Hf2Ge (space group #140), +2.4% biaxial strain in the (001) plane, other dimensions held
functional: PET-OMAD-S (machine-learned potential)
E(ε) − E(0): 17.73 meV/atom
average in-plane stress (tensile positive): 6.015 GPa

hexagonal diamond elemental silicon, +1.5% shear strain between [1-100] and [11-20]
functional: GFN1-xTB (tight binding)
E(ε) − E(0): 0.754 meV/atom
shear stress: 0.731 GPa

Zn2SeTe (space group #115), -1.2% biaxial strain in the (001) plane
functional: GGA-PBE
E(ε) − E(0): 1.675 meV/atom
average in-plane stress (tensile positive): -0.844 GPa

AlB3N4 (space group #115), -2.25% biaxial strain in the (100) plane, other dimensions held
functional: GGA-PBEsol
E(ε) − E(0): 20.07 meV/atom
average in-plane stress (tensile positive): -21.49 GPa

ScAlN2 (space group #156), -1.5% biaxial strain in the (0001) plane
functional: PET-OMat-S (machine-learned potential)
E(ε) − E(0): 4.085 meV/atom
average in-plane stress (tensile positive): -3.494 GPa

Ge5Si (space group #156), +1.5% biaxial strain in the (11-20) plane
functional: GFN1-xTB (tight binding)
E(ε) − E(0): 4.425 meV/atom
average in-plane stress (tensile positive): 1.902 GPa

WC-type zirconium monotelluride, -1.2% uniaxial strain along [0001]
functional: PET-OMAD-S (machine-learned potential)
E(ε) − E(0): 1.483 meV/atom
uniaxial stress (+ tensile, − compressive): -1.704 GPa

beta-dimagnesium silicide, +1.5% uniaxial strain along [001]
functional: PW91
E(ε) − E(0): 1.617 meV/atom
uniaxial stress (+ tensile, − compressive): 1.611 GPa

strontiofluorite (strontium difluoride), -0.75% biaxial strain in the (110) plane
functional: GGA-PBEsol
E(ε) − E(0): 0.953 meV/atom
average in-plane stress (tensile positive): -0.973 GPa

BaCu2S2 (space group #139), +3% biaxial strain in the (001) plane, other dimensions held
functional: AM05
E(ε) − E(0): 16.28 meV/atom
average in-plane stress (tensile positive): 4.335 GPa

Mg3ZnO4 (space group Pm-3m), -2% biaxial strain in the (001) plane
functional: r2SCAN meta-GGA
E(ε) − E(0): 9.107 meV/atom
average in-plane stress (tensile positive): -7.665 GPa

Cd2STe (space group P-4m2), +1.5% biaxial strain in the (001) plane
functional: Stillinger-Weber (force field)
E(ε) − E(0): 2.985 meV/atom
average in-plane stress (tensile positive): 1.093 GPa

hexagonal trilithium phosphide, +1% biaxial strain in the (11-20) plane
functional: PET-OMat-S (machine-learned potential)
E(ε) − E(0): 0.916 meV/atom
average in-plane stress (tensile positive): 0.985 GPa

c-boron monophosphide, +0.5% uniaxial strain along [111]
functional: TPSS
E(ε) − E(0): 0.349 meV/atom
uniaxial stress (+ tensile, − compressive): 2.005 GPa

AlB2N2P (space group #119), -2.4% uniaxial strain along [100]
functional: PET-MAD-S 1.6 (machine-learned potential)
E(ε) − E(0): 6.580 meV/atom
uniaxial stress (+ tensile, − compressive): -9.424 GPa

B2AsSb (space group #115), +3% biaxial strain in the (100) plane, other dimensions held
functional: PET-OMat-S (machine-learned potential)
E(ε) − E(0): 23.86 meV/atom
average in-plane stress (tensile positive): 7.438 GPa